DFT results

Cu1 Mo1 (Pmma, orthorhombic) by WC => DOS within ~0.2 eV of EF 0.743 states/eV per atom, mean Fermi velocity ⟨vF⟩ 3.777 10⁵ m/s
Al1 Hf5 Zn4 (P4/mmm, tetragonal) by OFR2 => DOS within ~0.2 eV of EF 0.422 states/eV per atom